formula & case & functional & length of the new Nb-O bond in the product [Å] & length of the new H-O bond in the product [Å] \\
\hline
α-cristobalite SiO2(101) with 4.9 single silanols per nm² & reaction O-NbF4* + H2O → O-NbF3(OH)* + HF (co-reactant's ligand exchange; following O-H* + NbF5 → O-NbF4* + HF; the grafted Nb is bonded to one O and one OH of the surface), 1.63 nm² cell & r2SCAN+rVV10 & 1.94 & 0.97 \\